Calculated properties

EuCo2As2 (I4/mmm), (001) surface
functional: RPBE
RPBE adsorption energy of H: -0.21 eV
RPBE adsorption energy of N: 0.09 eV
RPBE adsorption energy difference E_ads(H) − E_ads(N): -0.30 eV

BaRh2 (P63/mmc), (10-10) surface
functional: RPBE
RPBE adsorption energy of H: -0.77 eV

ScIr4In4 (R-3m), (0001) surface
functional: RPBE
remark: relaxed again to a volume 9% larger than its try's
RPBE adsorption energy of H: -0.52 eV
energy of adsorption of CH3 (GGA-RPBE): 1.04 eV
ΔE_H* − ΔE_CH3* from RPBE: -1.56 eV

YRh4In4 (R-3m), (0001) surface
functional: RPBE
RPBE adsorption energy of H: -0.17 eV
energy of adsorption of CH3 (GGA-RPBE): 0.90 eV
ΔE_H* − ΔE_CH3* from RPBE: -1.08 eV

niccolite (NiAs), (10-10) surface
functional: RPBE
RPBE adsorption energy of H: 0.13 eV

CoPt3Sb8 (R-3), (10-11) surface
functional: RPBE
RPBE adsorption energy of H: 0.10 eV
energy of adsorption of CO (GGA-RPBE): -1.35 eV
ΔE_H* − ΔE_CO* from RPBE: 1.45 eV

GdNiSb2 (P4/nmm), (112) surface
functional: RPBE
RPBE adsorption energy of H: -0.38 eV
RPBE adsorption energy of N: 0.26 eV
RPBE adsorption energy difference E_ads(H) − E_ads(N): -0.64 eV

SrNi2Ge2 (I4/mmm), (103) surface
functional: RPBE
RPBE adsorption energy of H: 0.13 eV
RPBE adsorption energy of N: 0.85 eV
RPBE adsorption energy difference E_ads(H) − E_ads(N): -0.73 eV

Fe2VAl (Fm-3m), (110) surface
functional: RPBE
RPBE adsorption energy of H: -0.85 eV

TmRhSb (Pnma), (210) surface
functional: RPBE
RPBE adsorption energy of H: -0.62 eV
energy of adsorption of CH3 (GGA-RPBE): 0.49 eV
ΔE_H* − ΔE_CH3* from RPBE: -1.11 eV

Hf3WC4 (Cmmm), (021) surface
functional: RPBE
RPBE adsorption energy of H: 0.11 eV
RPBE adsorption energy of N: 0.01 eV
RPBE adsorption energy difference E_ads(H) − E_ads(N): 0.09 eV

PaRuSi2 (Cmcm), (010) surface
functional: RPBE
RPBE adsorption energy of H: -0.15 eV
energy of adsorption of CO (GGA-RPBE): -0.61 eV
ΔE_H* − ΔE_CO* from RPBE: 0.46 eV

L12-ordered CoPt3, (111) surface
functional: RPBE
RPBE adsorption energy of H: -0.28 eV
RPBE adsorption energy of S: -1.26 eV
RPBE adsorption energy difference E_ads(H) − E_ads(S): 0.98 eV

HfZrGe2 (Pmn21), (120) surface
functional: RPBE
RPBE adsorption energy of H: -0.10 eV
RPBE adsorption energy of N: -0.59 eV
RPBE adsorption energy difference E_ads(H) − E_ads(N): 0.50 eV

BaNiSi (Pnma), (101) surface
functional: RPBE
RPBE adsorption energy of H: -0.27 eV
energy of adsorption of CO (GGA-RPBE): -1.43 eV
ΔE_H* − ΔE_CO* from RPBE: 1.16 eV

marcasite-type RuAs2, (101) surface
functional: RPBE
RPBE adsorption energy of H: -0.06 eV

RhGeAs (Pmn21), (110) surface
functional: RPBE
RPBE adsorption energy of H: -0.11 eV

Hf2CN (P4/mmm), (110) surface
functional: RPBE
RPBE adsorption energy of H: 0.27 eV
RPBE adsorption energy of N: 0.28 eV
RPBE adsorption energy difference E_ads(H) − E_ads(N): -0.01 eV

HfFe2Si2 (I4/mmm), (001) surface
functional: RPBE
remark: relaxed again to a c axis 12% shorter than its try's
RPBE adsorption energy of H: -0.15 eV
RPBE adsorption energy of N: -0.86 eV
RPBE adsorption energy difference E_ads(H) − E_ads(N): 0.72 eV

PaUAs4 (Pmma), (001) surface
functional: RPBE
RPBE adsorption energy of H: 0.32 eV
energy of adsorption of CO (GGA-RPBE): -0.46 eV
ΔE_H* − ΔE_CO* from RPBE: 0.79 eV

NdRh2In7 (I4/mmm), (001) surface
functional: RPBE
RPBE adsorption energy of H: 0.07 eV
energy of adsorption of CH3 (GGA-RPBE): 1.06 eV
ΔE_H* − ΔE_CH3* from RPBE: -0.98 eV

PtBiSb (Pca21), (010) surface
functional: RPBE
RPBE adsorption energy of H: 0.14 eV
energy of adsorption of CO (GGA-RPBE): -0.54 eV
ΔE_H* − ΔE_CO* from RPBE: 0.68 eV

Heusler Ni2MnSn (Fm-3m), (210) surface
functional: RPBE
RPBE adsorption energy of H: -0.49 eV

Rh2PbGe (Pmmn), (001) surface
functional: RPBE
RPBE adsorption energy of H: 0.02 eV
energy of adsorption of CH3 (GGA-RPBE): 1.24 eV
ΔE_H* − ΔE_CH3* from RPBE: -1.22 eV